Calculated properties

r2SCAN predicts that CsSb2F7 (space group C2/c, #15) has an electron effective mass of 1.70 electron masses.
r²SCAN+rVV10 predicts that Ag2MnSnTe4 (space group I-42m, #121) has an electron effective mass of 0.16 electron masses.
r²SCAN+U+rVV10 gives Na2Mn2(C2O4)(SO3)2·2H2O (space group C2/c, #15) an electron effective mass of 24.00 electron masses.
r²SCAN+rVV10 predicts that K3AuSe13 (space group P2/c, #13) has an electron effective mass of 0.64 electron masses.
r²SCAN+rVV10 gives Cs3La2SmS6 (space group C2/m, #12) an electron effective mass of 0.56 electron masses.
r2SCAN predicts that GaMo4Te4S4 (space group F-43m, #216) has an electron effective mass of 9.40 electron masses.
r2SCAN gives Sb3O4F (space group P21/c) an electron effective mass of 1.70 electron masses.
r²SCAN+rVV10 predicts that Ba2LaInTe5 (space group Cmc2_1, #36) has an electron effective mass of 0.25 electron masses.
r2SCAN gives Ca3Ce2PuP6 (space group C2/m) an electron effective mass of 48.00 electron masses.
r2SCAN predicts that K2Ca2NpO6 (space group C2/m, #12) has an electron effective mass of 24.00 electron masses.
r2SCAN gives germania (space group I4_1/amd, #141) an electron effective mass of 0.30 electron masses.
r²SCAN+U gives MgInUCl6 (space group P-31c, #163) an electron effective mass of 4.10 electron masses.
r2SCAN predicts that Na2PSeS2 (space group C2/m) has an electron effective mass of 0.66 electron masses.
r²SCAN+rVV10 gives C5H4O3 (space group P212121) an electron effective mass of 4.70 electron masses.
r²SCAN+rVV10 predicts that Cs4InCl5 (space group I4) has an electron effective mass of 0.92 electron masses.
r²SCAN+rVV10 predicts that Rb2EuCl4 (space group I4/mmm, #139) has an electron effective mass of 0.46 electron masses.